r2SCAN meta-GGA gives orthorhombic Al₂Ru₃Sc (Cmmm) a b* (CIELAB color) of -1.
r2SCAN meta-GGA predicts that orthorhombic In₃IrSr (Pnma) has an EFG Vzz (Ir) of -3.50 ×10²¹ V/m² and an asymmetry parameter of the electric field gradient at Ir of 0.98.
r2SCAN meta-GGA gives monoclinic Ba₃O₆Ta (C2/m) a spin wave stiffness parameter Dsw of 571 meV Å² and a magnetic exchange stiffness (Aex) of 1.3 pJ/m.
r2SCAN meta-GGA predicts that a random solid solution of Gd₂SnRuO₇ (Fd-3m) has an average sphere-integrated spin moment magnitude per Gd atom of 6.84 μ_B and an average sphere-integrated spin moment magnitude per Ru atom of 1.21 μ_B.
r2SCAN meta-GGA predicts that BaZn(SeO3)2 (P21/c) has a Frohlich constant for electrons of 6.41.
r2SCAN + SOC gives electrons in Y2P4O13 (C2221) a thermopower S with 1e+21 carriers/cm³ at 300 K of 5 uV/K.
r2SCAN meta-GGA predicts that Au-197 Mossbauer data on monoclinic Al₂AuHf₂ (C2/m) has an electric quadrupole splitting at the gold nucleus of 1.85 mm/s, an EFG Vzz (Au) of 17.4 ×10²¹ V/m² and an asymmetry parameter of the electric field gradient at Au of 0.18.
r2SCAN with HSE06 band edges predicts that B_Al in rhombohedral Al₂B₂BaO₇ (R32) (remark: further charges may be stable) has a (0/2-) defect level above the top of the valence band of 6.34 eV and a (0/2-) defect level below the bottom of the conduction band of 0.05 eV.
HSE06 + SOC gives Bi4O4Se3 (Amm2) a 300 K conductivity-to-relaxation-time ratio (undoped) of 2.7e-06 ×10¹⁸ per Ω m s.
r2SCAN + SOC gives tetragonal Fe₄MoV₅ (P4/mmm) a mL(Mo) with spins along the c direction of 0.000 μ_B and an orbital contribution to the Mo magnetic moment with spins oriented along the a axis of -0.002 μ_B.
r2SCAN with HSE06 band edges gives Cl_O in orthorhombic scandium tungstate (on the 8d position, fractional coordinates 0.17, 0.36, 0.2) a (0/-) defect level below the bottom of the conduction band of 0.49 eV.
r2SCAN meta-GGA gives hexagonal AuS₂Ta (P6₃/mmc) an EFG Vzz (Au) of -38.7 ×10²¹ V/m², an asymmetry parameter of the electric field gradient at Au of 0.00, an absolute value of the nuclear quadrupole coupling constant of gold of 512 MHz and a highest pure quadrupole resonance frequency of gold of 256 MHz.
r2SCAN + SOC predicts that Sc2FeAuC (P4/mmm) has an orbital contribution to the Fe magnetic moment with spins oriented along the a axis of 0.011 μ_B.
r2SCAN meta-GGA gives hexagonal AlLa₃S₇Zn (P6₃) (remark: signs depend on the cell's orientation) a second-order nonlinear coefficient d33 of 1.35 pm/V.
r2SCAN + SOC gives orthorhombic Ba₂Mn₂O₅ (Pbam) a magnetocrystalline anisotropy coefficient of 0.087 MJ/m³ and an anisotropy energy E_ani of 0.034 meV per magnetic atom.
r2SCAN meta-GGA gives trigonal BaO₆PdPt (P312) an rms displacement of Ba along c at 298 K of 0.083 angstrom, an rms displacement of Ba perpendicular to c at 298 K of 0.109 angstrom, an rms displacement of Pd along c at 298 K of 0.089 angstrom, an rms displacement of Pd perpendicular to c at 298 K of 0.071 angstrom, an rms displacement of Pt along c at 298 K of 0.089 angstrom and an rms displacement of Pt perpendicular to c at 298 K of 0.070 angstrom.